Formula; Symmetry; System; Method; Remark; Result
Sc2SbSe; P-6m2; substitutional bismuth impurity at the antimony site, 1/12 substitution; LDA; -; electronic DOS in a window of about ±0.4 eV centered on the Fermi energy 0.548 states/eV per atom
ordered In0.75Al0.25P0.25Sb0.75; R3m; substitutional bismuth impurity at the antimony site (next to 1 Al and 3 In), doped with 16.7% bismuth; HSE06; -; electronic DOS in a window of about ±0.4 eV centered on the Fermi energy 0.025 states/eV per atom
BaPtBi; P-6m2; -; optB88-vdW; -; electronic DOS in a window of about ±0.4 eV centered on the Fermi energy 0.679 states/eV per atom
BiInTi4N2; P-6m2; -; mBEEF; -; electronic DOS in a window of about ±0.4 eV centered on the Fermi energy 0.615 states/eV per atom
SnCd4S5; I4/mmm; neutral sulfur-site vacancy (next to 2 Cd and 4 Sn), 50-atom host supercell; r2SCAN; -; electronic DOS in a window of about ±0.4 eV centered on the Fermi energy 0.101 states/eV per atom
TaNbWMo; F-43m; neutral Mo vacancy, 32-atom cell; r2SCAN; -; electronic DOS in a window of about ±0.4 eV centered on the Fermi energy 0.753 states/eV per atom
MoNb3S7Se; R3m; neutral sulfur-site vacancy (site 7 of 7), 36-atom host supercell; r2SCAN+SOC; -; electronic DOS in a window of about ±0.4 eV centered on the Fermi energy 0.485 states/eV per atom
AuV8Ta3; P3m1; neutral tantalum-site vacancy (next to 1 Au, 3 Ta and 12 V), 36-atom host supercell; HSE12s; -; electronic DOS in a window of about ±0.4 eV centered on the Fermi energy 0.740 states/eV per atom
RuTaBaAs2; I-4m2; substitutional silicon impurity at the arsenic site, 1/10 substitution; MS0; -; electronic DOS in a window of about ±0.4 eV centered on the Fermi energy 0.450 states/eV per atom
Pd4La3Ge4; C2/m; substitutional silicon impurity at the germanium site (5-fold site), 1/12 substitution; r2SCAN+SOC; -; electronic DOS in a window of about ±0.4 eV centered on the Fermi energy 0.611 states/eV per atom
Sn8La2Mg; P4/mmm; neutral hydrogen interstitial, 33-atom host supercell; optB88-vdW; -; electronic DOS in a window of about ±0.4 eV centered on the Fermi energy 0.522 states/eV per atom
ZnCu4Zr; F-43m; neutral copper on the zirconium site, 24-atom host supercell; PBEsol; -; electronic DOS in a window of about ±0.4 eV centered on the Fermi energy 0.454 states/eV per atom
Sc5S7; C2/m; neutral Sc vacancy (site 1 of 3), 36-atom cell; LDA; -; electronic DOS in a window of about ±0.4 eV centered on the Fermi energy 0.049 states/eV per atom
BaSi2; P6/mmm; -; HSE06; -; electronic DOS in a window of about ±0.4 eV centered on the Fermi energy 0.470 states/eV per atom
NbPd5Ag2; I4/mmm; -; r2SCAN+D3(BJ)-ATM; -; electronic DOS in a window of about ±0.4 eV centered on the Fermi energy 0.438 states/eV per atom
Ca3Cu4Ga4; I-43m; -; PBEsol; -; "electronic DOS in a window of about ±0.4 eV centered on the Fermi energy 0.451 states/eV per atom; Hill shear modulus 30.28 GPa; modulus of elasticity (Hill average) 79.84 GPa; elastic stiffness constant C11 107.4 GPa; elastic stiffness constant C12 56.11 GPa; elastic stiffness constant C44 33.85 GPa"
SnSi6CGe6; Cm; -; LDA; -; electronic DOS in a window of about ±0.4 eV centered on the Fermi energy 0.080 states/eV per atom
Cr3V2; I4/mmm; substitutional tantalum impurity at the vanadium site, 1/10 substitution; HSE06; -; electronic DOS in a window of about ±0.4 eV centered on the Fermi energy 0.562 states/eV per atom
CuInSn2; P4/mmm; -; HISS; doubtful: it relaxed to a cell whose proportions differ from the given one's by over 8%; electronic DOS in a window of about ±0.4 eV centered on the Fermi energy 0.341 states/eV per atom
BiAuSr; F-43m; neutral bismuth on the gold site, 24-atom host supercell; r2SCAN; -; electronic DOS in a window of about ±0.4 eV centered on the Fermi energy 0.306 states/eV per atom
SnBa2Sb2; C2/m; -; PBEsol; -; electronic DOS in a window of about ±0.4 eV centered on the Fermi energy 0.437 states/eV per atom
Ca4YSe5; I4/mmm; -; r2SCAN; -; electronic DOS in a window of about ±0.4 eV centered on the Fermi energy 0.177 states/eV per atom
CdPb2S2Se; I4/mmm; -; HSEsol; -; electronic DOS in a window of about ±0.4 eV centered on the Fermi energy 0.032 states/eV per atom
Ru6YP4; P-6m2; neutral ruthenium on the phosphorus site (9-fold site), 33-atom host supercell; r2SCAN; doubtful: the average over energy may be far from the value at the Fermi level itself, and can even change the other way; electronic DOS in a window of about ±0.4 eV centered on the Fermi energy 0.402 states/eV per atom